Computed values

Ge (Fd-3m), Ge PKA, bonded to 4 Ge, 144-atom cell at 0 K, kicked along [-1 -0.52 -0.09], 43° from pointing at a bonded neighbour, on a line that passes 1.2 Å from the Ge atom 3.8 Å ahead, one trajectory after a recoil of 17.2 eV by RPBE on r2SCAN geometries (remark: not checked against measurements) → stored energy E_stored of the displacement damage after structural relaxation 4.58 eV
CH3CCH2 adspecies on the Si termination of C54 TiSi2(111) by r2SCAN+rVV10//rev-vdW-DF2 (remark: the same calculation in rev-vdW-DF2 missed its lab check) → ΔE_form (ref. CH4(g) and H2(g)) 2.56 eV
H-terminated Si(001)-(2×1), reaction SiHCl3(g) + H* → SiHCl2* + HCl(g) (exchange with a surface group; the two bonds swap partners) at a surface Ge atom next to Si, 2.36 nm² cell by transition-state theory on ωB97M-V//r2SCAN+rVV10 with a CCSD(T) cluster correction (remark: not checked against measurements) → log10 of the rate coefficient in s⁻¹ for crossing the barrier out of the adsorbed state at 800 °C 3.6
gaseous WCl2Br2, name: dibromodichlorotungsten by ωB97X-D3(BJ) → Hirshfeld charge of the tungsten atom 0.42 e, net charge on each Cl atom from Hirshfeld population analysis -0.12 e, net charge on each Br atom from Hirshfeld population analysis -0.09 e, Hirshfeld ρ_s(W) 1.49, per-atom Cl Hirshfeld spin population 0.12, per-atom Br Hirshfeld spin population 0.13
t-HfO2 (110) slab in vacuum (P42/nmc, 4 cation layers), indexed on a 3.6 × 3.6 × 5.2 Å cell, with 2 H2O taken up on each face per 26 Å² cell by r2SCAN on r2SCAN+rVV10 geometries (remark: the same calculation in r2SCAN+rVV10 missed its lab check) → surface formation energy (mean of both faces, relative to the crystal and free H2O at 0 K) -0.28 J/m2
low-density amorphous InGaZnO4 (5.53 g/cm³), Zn atom (bonded to 4 O and 1 H; to 4 O without the defect; 1.81 Å from the defect) at an O vacancy holding two H (charge 0; as two H on metals; the missing O was bonded to 3 In and 1 Ga; nearest metals Ga at 1.9 Å, In at 2.3 Å, In at 2.4 Å, In at 2.8 Å and In at 3.6 Å) by LAK on r2SCAN geometries (remark: such values missed their lab check; a learned potential made the glass; includes a lasting rearrangement of the glass; the sign means little, as η is near 1) → C_Q(⁶⁷Zn) 7.1 MHz
amorphous SiO2 surface with an OH density of 4.1 nm⁻², reaction O-H* + Si(OH)(OtBu)3 → O-Si(OH)(OtBu)2* + tBuOH (Si(OH)(OtBu)3 = tris(tert-butoxy)(hydroxy)silane), 1.45 nm² cell by optB88-vdW//r2SCAN+rVV10 (remark: r2SCAN+rVV10 missed its lab check on barriers; one patch of a glass that a learned potential made; the slab has a lower form) → activation barrier relative to the adsorbed state 1.48 eV, saddle-point energy relative to the isolated reactants -0.39 eV
TaN (Fm-3m), in tension along [111], other stresses relaxed by r²SCAN (remark: in r2SCAN the structure is unstable, or nearly so, even before it's strained) → transverse strain ε_⊥ orthogonal to [1-10] and the load under an applied tensile strain of 1% -0.4 %, transverse strain ε_⊥ orthogonal to [1-10] and the load under an applied tensile strain of 2.5% -1.1 %, transverse strain ε_⊥ orthogonal to [1-10] and the load under an applied tensile strain of 5% -2.1 %, transverse strain ε_⊥ orthogonal to [1-10] and the load under an applied tensile strain of 7.5% -3.0 %, transverse strain ε_⊥ orthogonal to [1-10] and the load under an applied tensile strain of 10% -3.9 %, transverse strain ε_⊥ orthogonal to [1-10] and the load under an applied tensile strain of 12.5% -4.8 %